DFT results

| compound | theory | remark | ΔE of reaction with adsorbates at infinite separation [eV] |
|---|---|---|---|
| the reaction cyclo[C(CH2CH3)(O)CHCCHCH]* → cyclo[C(CH2CH3)(O)CHCCCH]* + H* on Ir(100) | RPBE//rev-vdW-DF2 | not checked against measurements | -0.05 |